r²SCAN gives diffusion of the interstitial O along the (131) twin boundary in C54 TiSi₂ (lattice parameters labelled so that a < b < c) (remark: not checked against measurements) an E_seg relative to the same defect in bulk TiSi₂ (negative = bound) of -1.13 eV.